r²SCAN gives Mo diffusion via vacancies in hexagonal Re [No. 194] (on the Re sublattice, in a pair with one Re vacancy) (remark: this method missed its lab check on differences between solutes) an E_a for diffusion, equilibrium c_v of 4.74 eV and an activation energy for diffusion with a frozen-in vacancy concentration of 1.48 eV.